First-principles data

DFT-PBE run on Cs2Ag3Se2Cl (R-3m, No. 166) finished: magnetic moment = 0.0 μB/atom
r2SCAN+rVV10 run on Rb2K2BeAs2 (R-3m, No. 166) finished: density = 2.72 g/cm³, energy above competing phases = 6 meV/atom, cohesive energy = 2.47 eV/atom
r2SCANh run on KLaAlF7 (P21, No. 4) finished: theoretical least direct gap = 8.79 eV, density = 4.04 g/cm³
PBEsol+DMFT at 600 K with a fixed double counting, paramagnetic run on Ni5H (I4/m, No. 87), double counting: fixed, kelvin: 600 finished: paramagnet's gap by DMFT = 0.0 eV, mass enhancement by DMFT = 2.0, electronic heat capacity coefficient γ by DMFT, per formula unit = 86.7 mJ/(mol K²), paramagnet's largest lasting local moment along one axis by DMFT = 0.3 μB, largest instantaneous local moment along one axis by DMFT = 1.03 μB